A defect pair of a B-on-Al substitution and a Li-on-Al substitution in w-AlN (charge 0, spin 1, about C1 symmetry, nucleus: Al with 4 N at 1.87 to 1.96 Å, 1.96 Å from the atom with the most spin) was studied in r2SCAN on HSE06 geometries (remark: the isotropic part lacks core polarization), where its isotropic component of the aluminum-27 hyperfine interaction equals -12.7 MHz and its ²⁷Al anisotropic hyperfine constant b (A∥ = a + 2b) equals 0.30 MHz. A defect pair of a Zr-on-Al substitution and a H interstitial in α-Al2O3 (space group No. 167) (charge +1, spin 1/2, about C1 symmetry, nucleus: Al with 6 O at 1.83 to 2.04 Å, 3.36 Å from the atom with the most spin) was studied in HSE06 (remark: this charge is never the stable one; the isotropic part lacks core polarization), where its isotropic component of the aluminum-27 hyperfine interaction equals 8.41 MHz and its ²⁷Al anisotropic hyperfine constant b (A∥ = a + 2b) equals 1.43 MHz.